Simulation summary

We ran r2SCAN on lutetium oxide chloride [R-3m, rhombohedral] and found that its density is 6.65 g/cm³, its ΔE vs. competing phases is -94 meV/atom and its E_coh is 6.21 eV atom⁻¹.
We ran r2SCAN on CaNi2Al3 [P6/mmm] and found that its average volume per atom is 16.1 Å3/atom.